compound & symmetry & system & functional & remark & result \\
\hline
Ti$_{2}$GaC MAX phase & P6$_{3}$/mmc & - & r2SCAN meta-GGA & - & ħω_p,a 4.5 eV; ħω_p,c 1.9 eV \\
C$_{12}$H$_{18}$BaN$_{8}$O$_{10}$ & C2 & n-type conduction & r2SCAN+SOC & The electrons are so heavy that they may hop rather than move in bands, which the calculation assumes & Seebeck coefficient at 600 K and a carrier concentration of 1e+18 cm⁻³ -765 μV K⁻¹; Seebeck coefficient at 600 K and a carrier concentration of 1e+19 cm⁻³ -567 μV K⁻¹; Seebeck coefficient at 600 K and a carrier concentration of 1e+20 cm⁻³ -368 μV K⁻¹; Seebeck coefficient at 600 K and a carrier concentration of 1e+21 cm⁻³ -165 μV K⁻¹ \\
Ca$_{6}$TiO$_{8}$ & Fm$\bar{3}$m & - & r2SCAN meta-GGA & - & mean polar LO phonon energy 72 meV \\
SrBiCuOSe$_{2}$ & P2$_{1}$/m & n-type conduction & r2SCAN+SOC & The undoped crystal's own electrons and holes change the coefficient by 10 μV/K or more up to 10¹⁹ per cm³ at 900 K, and the second set's often at heavier doping and lower temperature too. Those values hang on the gap, and on giving electrons and holes the same relaxation time. r2SCAN usually makes a gap too narrow. HSE06 gives these bands a gap of 1.40 eV & largest ratio of power factor to scattering time at 300 K 10 ×10¹⁰ W/(m K² s); largest ratio of power factor to scattering time at 600 K 16 ×10¹⁰ W/(m K² s); largest ratio of power factor to scattering time at 900 K 19 ×10¹⁰ W/(m K² s) \\